DFT results

1. KH4F5 (C2/c), Ra at the K position (Ra_K), 1 in 4: TM calculated widest DOS gap near the Fermi level EF 7.052 eV, calculated ε(lowest unoccupied) − ε(highest occupied) 0.000 eV